γ-AlTi (P4/mmm), substitutional Co impurity at the Al site, 1 in every 16 substituted; PBEsol+SOC; density of states within about 0.4 eV of the Fermi level 0.924 states/eV per atom; net spin moment of the cell 0.861 μB; largest spin moment on one atom 0.654 μB; largest orbital moment on one atom, in size 0.037 μB